DFT results

r2SCAN run on amorphous InGaZnO4 of low density (5.53 g/cm³), H on metal at interstitial H (charge -1) (remark: such values missed their lab check, which had only other elements; a learned potential made the glass; some sites include a lasting rearrangement of the glass; most sites probably have a lower form) finished: size of the quadrupole coupling C_Q of ²H (mean over the 6 sites where it's bonded to 2 In) = 0.042 MHz, size of the quadrupole coupling C_Q of ²H (mean over the 6 sites where it's bonded to 1 In and 1 Zn) = 0.054 MHz, size of the quadrupole coupling C_Q of ²H (mean over the 5 sites where it's bonded to 2 Zn) = 0.058 MHz
r2SCAN run on amorphous indium gallium zinc oxide with an atomic ratio of In:Ga:Zn = 3:1:1, H on metal at an O vacancy holding one H (charge +1) (remark: such values missed their lab check, which had only other elements; a learned potential made the glass; some sites include a lasting rearrangement of the glass) finished: size of the quadrupole coupling C_Q of ²H (mean over the 3 sites where it's bonded to 1 In and 1 Zn) = 0.045 MHz
r2SCAN run on amorphous indium gallium zinc oxide with an atomic ratio of In:Ga:Zn = 5:1:3, hydroxyl's H at interstitial H (charge -1; with two electrons trapped on metals) (remark: such values missed their lab check, which had only other elements; a learned potential made the glass; most sites may ionize in a larger cell; some sites aren't minima in HSE06; most sites include a lasting rearrangement of the glass; most sites are probably less stable than at charge +1) finished: size of the quadrupole coupling C_Q of ²H (mean over 16 sites) = 0.202 MHz, size of the quadrupole coupling C_Q of ²H (lowest of 16 sites) = 0.066 MHz, size of the quadrupole coupling C_Q of ²H (highest of 16 sites) = 0.275 MHz, scatter (1σ) of the size of the quadrupole coupling C_Q of ²H (over 16 sites) = 0.054 MHz, size of the quadrupole coupling C_Q of ²H (mean over the 6 sites where its O is bonded to 2 In and 1 Zn) = 0.210 MHz, size of the quadrupole coupling C_Q of ²H (mean over the 3 sites where its O is bonded to 3 In) = 0.226 MHz
LAK on r2SCAN geometries run on amorphous indium gallium zinc oxide with an atomic ratio of In:Ga:Zn = 2:1:2, hydroxyl's H at interstitial H (charge +1) (remark: such values missed their lab check, which had only other elements; a learned potential made the glass; some sites aren't minima in HSE06; some sites include a lasting rearrangement of the glass) finished: size of the quadrupole coupling C_Q of ²H (mean over 14 sites) = 0.228 MHz, size of the quadrupole coupling C_Q of ²H (lowest of 14 sites) = 0.144 MHz, size of the quadrupole coupling C_Q of ²H (highest of 14 sites) = 0.299 MHz, scatter (1σ) of the size of the quadrupole coupling C_Q of ²H (over 14 sites) = 0.041 MHz, size of the quadrupole coupling C_Q of ²H (mean over the 3 sites where its O is bonded to 2 In and 1 Zn) = 0.203 MHz, size of the quadrupole coupling C_Q of ²H (mean over the 3 sites where its O is bonded to 1 In and 1 Zn) = 0.230 MHz